According to transition-state theory on r²SCAN+rVV10, the reaction As-Se + NH3 → As-NH2 + H-Se of one molecule with one As-Se bond in As2Se3 glass (one bond chosen as representative, 2.42 Å long, coordination 3 Se at the attacked As and 2 As at the leaving Se, angle at that Se 100°) (remark: not checked against measurements; a learned potential made the glass; no tunnelling or back reaction) has a log10 of the pre-exponential factor in s⁻¹ at 25 °C, including the zero-point contribution of 14.7, a log10(k/s⁻¹) at 400 °C, with the molecule already next to the bond of 4.6, a base-10 logarithm of the per-bond reaction rate in s⁻¹ under equilibrium with the gas phase (p = 1 bar, T = 400 °C) of -5.4, a log10 of the pre-exponential factor in s⁻¹ at 400 °C, including the zero-point contribution of 13.2, a log10(k/s⁻¹) at 900 °C, with the molecule already next to the bond of 7.8 and a base-10 logarithm of the per-bond reaction rate in s⁻¹ under equilibrium with the gas phase (p = 1 bar, T = 900 °C) of -0.8.

According to transition-state theory on r²SCAN+rVV10, the reaction Hf-O + H2 → Hf-H + H-O of one molecule with one Hf-O bond in amorphous HfAl2O5 (at one 2 Å bond picked as typical, with the attacked Hf bonded to 7 O, and the leaving O to 1 Al and 2 Hf at angles of 103° and 121° to the bond) (remark: not checked against measurements; a learned potential made the glass; includes the molecule's move from another atom, where it may react more easily; the attacked bond doesn't fully break; no tunnelling or back reaction) has a log10 of the pre-exponential factor in s⁻¹ at 25 °C, including the zero-point contribution of 13.6, a log10 of the pre-exponential factor in s⁻¹ at 400 °C, including the zero-point contribution of 13.1 and a log10 of the pre-exponential factor in s⁻¹ at 900 °C, including the zero-point contribution of 12.9.

According to transition-state theory on r²SCAN+rVV10, the reaction Si-Si + HCl → Si-Cl + H-Si of one molecule with one Si-Si bond in silicon-rich hydrogenated amorphous silicon nitride (SiN:H) with 13% H (modelled as Si52N56H16) (at one 2.41 Å bond picked as typical, with the attacked Si bonded to 1 H, 2 N and 1 Si, and the leaving Si to 3 N and 1 Si at angles of 107°, 110° and 111° to the bond) (remark: not checked against measurements; the glass is a bond-switching model; other bonds change too; no tunnelling or back reaction) has a log10 of the pre-exponential factor in s⁻¹ at 25 °C, including the zero-point contribution of 13.6, a log10(k/s⁻¹) at 400 °C, with the molecule already next to the bond of 8.0, a base-10 logarithm of the per-bond reaction rate in s⁻¹ under equilibrium with the gas phase (p = 1 bar, T = 400 °C) of -11.9, a log10 of the pre-exponential factor in s⁻¹ at 400 °C, including the zero-point contribution of 13.3, a log10(k/s⁻¹) at 900 °C, with the molecule already next to the bond of 10.2 and a base-10 logarithm of the per-bond reaction rate in s⁻¹ under equilibrium with the gas phase (p = 1 bar, T = 900 °C) of -4.5.

At the transition-state theory on r²SCAN+rVV10 level, the reaction Zr-O + H2S → Zr-SH + H-O of one molecule with one Zr-O bond in ZrO2 glass (one site picked for a low TS, d(Zr–O) = 2.23 Å, CN(attacked Zr) = 6 O, CN(leaving O) = 4 Zr, ∠Zr–O–Zr = 96°, 100°, 121° to the bond) (remark: not checked against measurements; a learned potential made the glass; other bonds change too; includes the molecule's move from another atom, where it may react more easily; the attacked bond doesn't fully break; no tunnelling or back reaction) shows a log10 of the pre-exponential factor in s⁻¹ at 25 °C, including the zero-point contribution of 14.4, a log10 of the pre-exponential factor in s⁻¹ at 400 °C, including the zero-point contribution of 13.6 and a log10 of the pre-exponential factor in s⁻¹ at 900 °C, including the zero-point contribution of 13.4.

At the transition-state theory on r²SCAN+rVV10 level, the reaction Ge-Ge + H2 → Ge-H + H-Ge of one molecule with one Ge-Ge bond in amorphous GeSe (at one 2.7 Å bond picked for a low transition state, with the attacked Ge bonded to 3 Se and 1 Ge, and the leaving Ge to 2 Se and 2 Ge at angles of 101°, 113° and 127° to the bond) (remark: not checked against measurements; a learned potential made the glass; other bonds change too; no tunnelling or back reaction) shows a log10 of the pre-exponential factor in s⁻¹ at 25 °C, including the zero-point contribution of 13.6, a log10(k/s⁻¹) at 400 °C, with the molecule already next to the bond of 10.4, a base-10 logarithm of the per-bond reaction rate in s⁻¹ under equilibrium with the gas phase (p = 1 bar, T = 400 °C) of 1.0, a log10 of the pre-exponential factor in s⁻¹ at 400 °C, including the zero-point contribution of 13.5, a log10(k/s⁻¹) at 900 °C, with the molecule already next to the bond of 11.7 and a base-10 logarithm of the per-bond reaction rate in s⁻¹ under equilibrium with the gas phase (p = 1 bar, T = 900 °C) of 4.0.

According to transition-state theory on r²SCAN+rVV10, the reaction Si-N + H2S → Si-SH + H-N of one molecule with one Si-N bond in a-SiOCN containing 11 at.% H (Si40O40N18C10H14 cell) (at one 1.74 Å bond picked for a low transition state, with the attacked Si bonded to 1 O, 1 N and 2 C, and the leaving N to 1 H and 2 Si at angles of 113° and 121° to the bond) (remark: not checked against measurements; the glass is a bond-switching model; rough, as the saddle's unstable mode wasn't resolved; the attacked bond doesn't fully break; no tunnelling or back reaction) has a log10 of the pre-exponential factor in s⁻¹ at 900 °C, including the zero-point contribution of 11.9.

According to transition-state theory on r²SCAN+rVV10, the reaction Si-C + HBr → Si-Br + H-C of one molecule with one Si-C bond in a-SiC:H with 42 at.% H (modeled as Si40C44H60) (for cleavage of one typical Si–C bond of length 1.92 Å, Si center bound to 4 C, departing C bound to 2 H and 2 Si, angles at C of 103°, 109° and 120° to the bond) (remark: not checked against measurements; the glass is a bond-switching model; other bonds change too; the highest of 2 saddles; a higher saddle may lie on the way; no tunnelling or back reaction) has a log10 of the pre-exponential factor in s⁻¹ at 25 °C, including the zero-point contribution of 13.9, a log10(k/s⁻¹) at 400 °C, with the molecule already next to the bond of 11.1, a base-10 logarithm of the per-bond reaction rate in s⁻¹ under equilibrium with the gas phase (p = 1 bar, T = 400 °C) of -21.1, a log10 of the pre-exponential factor in s⁻¹ at 400 °C, including the zero-point contribution of 13.4, a log10(k/s⁻¹) at 900 °C, with the molecule already next to the bond of 12.0 and a base-10 logarithm of the per-bond reaction rate in s⁻¹ under equilibrium with the gas phase (p = 1 bar, T = 900 °C) of -10.0.

At the transition-state theory on r²SCAN+rVV10 level, the reaction Si-OH + HBr → Si-Br + H2O of one molecule with one Si-OH bond in Si36O75H6 model of amorphous SiO2 with a 1:6 OH-to-Si ratio (local geometry of one 1.61 Å bond selected for an energetically low transition state: target Si linked to 4 O, outgoing O to 1 H and 1 Si at 125° relative to the reacting bond) (remark: not checked against measurements; the glass is a bond-switching model; the highest of 2 saddles; no tunnelling or back reaction) shows a log10 of the pre-exponential factor in s⁻¹ at 900 °C, including the zero-point contribution of 11.3.

At the transition-state theory on r²SCAN+rVV10 level, the reaction Zn-O + CH3OH → Zn-OCH3 + H-O of one molecule with one Zn-O bond in Zn2SiO4 glass (one typical site: 1.97 Å bond, attacked Zn with 4 O neighbors, leaving O with 1 Si and 2 Zn neighbors, angles to the bond 117° and 130°) (remark: not checked against measurements; a learned potential made the glass; other bonds change too; rough, as the saddle's unstable mode wasn't resolved; leaves out any barrier to the bond's final parting; no tunnelling or back reaction) shows a log10 of the pre-exponential factor in s⁻¹ at 25 °C, including the zero-point contribution of 13.1, a log10 of the pre-exponential factor in s⁻¹ at 400 °C, including the zero-point contribution of 12.8 and a log10 of the pre-exponential factor in s⁻¹ at 900 °C, including the zero-point contribution of 12.7.

At the transition-state theory on r²SCAN+rVV10 level, the reaction Sn-O + H2 → Sn-H + H-O of one molecule with one Sn-O bond in ZnSnO3 glass (attack on the Sn of one SnO5 unit, at a 1.96 Å bond selected for a low-lying product, leaving O shared by 1 Sn and 2 Zn at 110° and 112° to that bond) (remark: not checked against measurements; a learned potential made the glass; other bonds change too; reducing the cations instead may be far more favourable; the attacked bond doesn't fully break; no tunnelling or back reaction) shows a log10 of the pre-exponential factor in s⁻¹ at 25 °C, including the zero-point contribution of 12.9, a log10 of the pre-exponential factor in s⁻¹ at 400 °C, including the zero-point contribution of 12.8 and a log10 of the pre-exponential factor in s⁻¹ at 900 °C, including the zero-point contribution of 12.8.